First-principles data

Within G₀W₀@r2SCAN + r2SCAN relaxation energies, Pb on Dy's site in Dy2O3 (space group Ia-3) (on the 8a site with 6 O neighbours at a mean 2.28 Å) (remark: spin-orbit coupling matters here, and is left out; a charge may not be stable; the host's gap may be too narrow; not converged with the cell's size; not checked against measurements; 4f levels left out) is found to have an E(1-/2-) - E_VBM of 5.70 eV.

Vanadium on the Si site complexed with Sc on the Si site in 4H-silicon carbide (space group No. 186) (both defects at cubic (k) sites of the Si sublattice, net magnetic moment 0 μB at q = 0 and 1 μB at q = -1, not the lowest-energy form but a metastable one at q = 0) was studied in HISS (remark: this method missed its lab check), where its E(0/1-) - E_VBM equals 1.55 eV and its E_CBM - E(0/1-) equals 2.13 eV.

Within DD-r2SCAN, Hf on In's site next to interstitial O in bixbyite In2O3 (space group Ia-3) (in its lowest form at each charge) (remark: the pair may not be bound; not checked against measurements) is found to have an E(2+/1+) - E_VBM of 0.65 eV, a pressure coefficient of ε(+2/+1) − EV of -19 meV/GPa and a pressure dependence of the (+2/+1) level depth below EC, d(EC − ET)/dP of 54 meV/GPa.

Within DD-RSH-CAM, Li on the Al site (Li_Al) in luzonite Ga3AlAs4 (ordered alloy) (remark: not converged with the cell's size) is found to have an E(1-/2-) - E_VBM of 0.31 eV and an E_CBM - E(1-/2-) of 1.58 eV.

Within DD-PBE0 on r2SCAN geometries, an extra Ti atom in amorphous Si4O5N2 (mean over cells' lowest sites) (remark: not checked against measurements; a learned potential made the glass; charge or spin leaves the guest in some cells; an electronic state is unsure) is found to have an E(3+/2+) - E_VBM of 1.80 eV and an E(2+/1+) - E_VBM of 3.33 eV.

The Be-B pair (Be_Ga–B_Ga) in hexagonal gallium nitride (ground-state configuration in each charge state) was studied in DD-r2SCAN (remark: the pair may not be bound; not checked against measurements), where its E(0/1-) - E_VBM equals 1.18 eV, its pressure coefficient of ε(0/-1) − EV equals -23 meV/GPa and its pressure dependence of the (0/-1) level depth below EC, d(EC − ET)/dP equals 61 meV/GPa.

Within HSE06 hybrid DFT, Zr on the Nb site (Zr_Nb) in zeta-niobium pentoxide (remark: less sure for a partly filled d or f shell; the host's gap is unsure) is found to have an E(1+/1-) - E_VBM of 1.09 eV and an E_CBM - E(1+/1-) of 2.99 eV.

Pd on the Zr site (Pd_Zr) in HZO (space group No. 2) (ordered alloy) was studied in G₀W₀@r2SCAN + r2SCAN relaxation energies (remark: less sure for a partly filled d or f shell; a charge may not be stable; the host's gap may be too narrow; not converged with the cell's size; not checked against measurements), where its E(0/1-) - E_VBM equals 2.44 eV and its E(1-/2-) - E_VBM equals 2.53 eV.

Within HSE06 hybrid DFT, Cr on the B site (Cr_B) in c-boron arsenide (ground-state configuration in each charge state) (remark: not checked against measurements) is found to have an E(0/1-) - E_VBM of 1.13 eV, a pressure coefficient of ε(0/-1) − EV of 6 meV/GPa and a pressure dependence of the (0/-1) level depth below EC, d(EC − ET)/dP of -13 meV/GPa.

Within r2SCAN meta-GGA, H in an interstitial position (H_i) in cubic zinc sulfide (μ_tot(q = 0) = 1 μB, μ_tot(q = -1) = 0 μB) (remark: one charge is never the lowest (negative U); this method missed its lab check) is found to have an E(0/1-) - E_VBM of 1.24 eV and an E_CBM - E(0/1-) of 1.47 eV.

Within DD-RSH-CAM + a hydrogenic model with r2SCAN's band mass, Ge on the As site (Ge_As) in Al4Sb3As (space group No. 215) (ordered alloy) (remark: spin-orbit coupling matters here, and is left out; this method missed its lab check) is found to have an E(0/1-) - E_VBM of 0.06 eV and an E_CBM - E(0/1-) of 1.41 eV.

Within DD-r2SCAN, the vacancy-Ca pair (V_Ga–Ca_Ga) in beta-gallium oxide (space group No. 12) (at Ga sites with 4 O neighbors (average 1.84 Å) and 6 O neighbors (average 2.00 Å), spin moment 1 μB in the +1 charge state and 2 μB in the 0 charge state) (remark: the same atoms are lower as another defect; the spin is unsure; may be a broken-symmetry spin state) is found to have an E(1+/0) - E_VBM of 1.89 eV and an E_CBM - E(1+/0) of 3.65 eV.

Y on the Ge site (Y_Ge) in Ge4Se3S (space group No. 2) (ordered alloy, host site 2i (neighbors: 1 × S, 2 × Se, ⟨d⟩ = 2.53 Å)) was studied in r2SCAN+rVV10 with HSE06 band edges + a hydrogenic model with r2SCAN's band mass (remark: this method missed its lab check), where its E(1+/0) - E_VBM equals 1.44 eV and its E_CBM - E(1+/0) equals 0.01 eV.

Within HSE06 hybrid DFT, Pd on the Y site (Pd_Y) in YAl3N4 (space group No. 8) (ordered alloy) (remark: less sure for a partly filled d or f shell; a charge may not be stable; the host's gap may be too narrow) is found to have an E(2-/3-) - E_VBM of 3.67 eV and an E_CBM - E(2-/3-) of 0.06 eV.

Y on the Mg site (Y_Mg) in MgZnSe2 (space group No. 115) (ordered alloy) was studied in HSE06 + a hydrogenic model with r2SCAN's band mass (remark: the host's gap may be too narrow; this method missed its lab check), where its E(1+/0) - E_VBM equals 2.90 eV and its E_CBM - E(1+/0) equals 0.04 eV.

Within r2SCAN+rVV10 with HSE06 band edges, Fe in an interstitial position (Fe_i) in rhombohedral antimony telluride (space group No. 166) (remark: an unsure finite-size correction; a lower state may be missing; spin-orbit coupling matters here, and is left out; less sure for a partly filled d or f shell; a charge may not be stable; this method missed its lab check) is found to have an E(2+/1+) - E_VBM of 0.10 eV and an E_CBM - E(2+/1+) of 0.33 eV.

Within HSE06 hybrid DFT, the C-Au pair (C_Si–Au_Si) in c-silicon (ground-state configuration in each charge state) (remark: the spin is unsure) is found to have an E(0/1-) - E_VBM of 0.61 eV, a pressure coefficient of ε(0/-1) − EV of 3 meV/GPa and a pressure dependence of the (0/-1) level depth below EC, d(EC − ET)/dP of -20 meV/GPa.

The Sb-Ga pair (Sb_Sn–Ga_Sn) in rutile tin dioxide (space group No. 136) (ground-state configuration in each charge state) was studied in DD-r2SCAN (remark: not checked against measurements), where its E(1+/0) - E_VBM equals 1.00 eV, its pressure coefficient of ε(+1/0) − EV equals -7 meV/GPa and its pressure dependence of the (+1/0) level depth below EC, d(EC − ET)/dP equals 61 meV/GPa.

Within HSE06 hybrid DFT, Ir on C's site in Si2CN4 (space group Aea2) (remark: spin-orbit coupling matters here, and is left out; less sure for a partly filled d or f shell; a charge may not be stable; the carriers may be the host's own; the host's gap may be too narrow) is found to have an E(2-/3-) - E_VBM of 5.46 eV, an E_CBM - E(2-/3-) of 0.33 eV, an E(3-/4-) - E_VBM of 5.58 eV and an E_CBM - E(3-/4-) of 0.20 eV.

The Zn-Cl pair (Zn_Al–Cl_O) in sapphire (alumina) (ground-state configuration in each charge state) was studied in DD-r2SCAN (remark: not checked against measurements), where its E(1+/0) - E_VBM equals 1.80 eV, its pressure coefficient of ε(+1/0) − EV equals -10 meV/GPa and its pressure dependence of the (+1/0) level depth below EC, d(EC − ET)/dP equals 60 meV/GPa.

Interstitial Cr in Pb2ZrTiO6 (space group R3m) was studied in HSE06 hybrid DFT (remark: a lower state may be missing; less sure for a partly filled d or f shell; the host's gap is unsure; this method missed its lab check), where its E(2+/1+) - E_VBM equals 2.99 eV and its E_CBM - E(2+/1+) equals 0.93 eV.

Within r2SCAN meta-GGA, the N-Ag pair (N_O–Ag_Zn) in wurtzite zinc oxide (space group No. 186) (ground-state configuration in each charge state) (remark: not checked against measurements) is found to have an E(0/1-) - E_VBM of 0.69 eV, a pressure coefficient of ε(0/-1) − EV of 2 meV/GPa and a pressure dependence of the (0/-1) level depth below EC, d(EC − ET)/dP of 9 meV/GPa.

Co in an interstitial position (Co_i) in ordered inverse spinel zinc orthostannate (space group No. 91) was studied in HSE06 hybrid DFT (remark: a lower state may be missing; less sure for a partly filled d or f shell; the host's gap may be too narrow; the guest may have taken a host atom's site; this method missed its lab check), where its E(3+/2+) - E_VBM equals 1.35 eV and its E_CBM - E(3+/2+) equals 1.96 eV.

Bi on Ga's site in GaAlSb2 (space group P-4m2) (an ordered alloy) was studied in HSE06 hybrid DFT (remark: spin-orbit coupling matters here, and is left out), where its E(1+/0) - E_VBM equals 0.49 eV and its E_CBM - E(1+/0) equals 0.61 eV.

Within DD-r2SCAN, C on Si's site next to a vacancy of O in alpha-quartz SiO2 (space group P3221) (net spin 1 μB at charge +1 and 0 μB at charge 0, in a metastable form at charge 0) (remark: one charge is never the lowest (negative U)) is found to have an E(1+/0) - E_VBM of 5.23 eV and an E_CBM - E(1+/0) of 5.35 eV.

Within DD-PBE0 on r2SCAN geometries, molybdenum interstitial in amorphous GeS2 (most stable site in each amorphous cell, cell-averaged) (remark: not checked against measurements; a learned potential made the glass; the guest binds to a flaw of the glass in some cells; this method may prefer other sites) is found to have an E(3+/1+) - E_VBM of 0.32 eV.

Within r2SCAN+rVV10, NO occupying one selenium site in suspended monolayer InSe (remark: such values missed their lab check) is found to have an E(0/1-) - E_VBM of 0.94 eV, an E_CBM - E(0/1-) of 1.13 eV and a Fermi-level position of the 0/-1 charge-state transition, with the vacuum level as zero of -5.33 eV.

Within DD-RSH-CAM, Pt on the Al site (Pt_Al) in zinc-blende aluminum phosphide (space group No. 216) (remark: spin-orbit coupling matters here, and is left out; less sure for a partly filled d or f shell) is found to have an E(1+/0) - E_VBM of 0.86 eV, an E_CBM - E(1+/0) of 1.62 eV, an E(0/1-) - E_VBM of 1.29 eV and an E_CBM - E(0/1-) of 1.20 eV.

Ir on the Al site (Ir_Al) in wurtzite aluminum nitride (μ_tot(q = -1) = 3 μB, μ_tot(q = -2) = 2 μB) was studied in HISS (remark: this method missed its lab check), where its E(1-/2-) - E_VBM equals 4.95 eV and its E_CBM - E(1-/2-) equals 1.67 eV.

Re on Mo's site beside an adatom of H in free-standing monolayer 2H-MoTe2 was studied in HSE06 hybrid DFT (remark: the same atoms are lower as another defect; a charge is only barely stable; such values missed their lab check), where its E(2+/1+) - E_VBM equals 0.11 eV, its E_CBM - E(2+/1+) equals 1.46 eV and its Fermi-level position of the +2/+1 charge-state transition, with the vacuum level as zero equals -5.11 eV.

OH on S's site in free-standing monolayer SnS (puckered) was studied in dielectric-dependent range-separated hybrid r2SCAN (remark: such values missed their lab check), where its E(1+/1-) - E_VBM equals 1.90 eV, its E_CBM - E(1+/1-) equals 1.18 eV and its Fermi-level position of the +1/-1 charge-state transition, with the vacuum level as zero equals -3.77 eV.

Within HSE06 hybrid DFT, W on Mg's site in MgZn3Se4 (space group P-43m) (an ordered alloy) (remark: spin-orbit coupling matters here, and is left out; less sure for a partly filled d or f shell; the host's gap may be too narrow) is found to have an E(2+/1+) - E_VBM of 1.40 eV, an E_CBM - E(2+/1+) of 1.24 eV, an E(1+/0) - E_VBM of 2.05 eV and an E_CBM - E(1+/0) of 0.59 eV.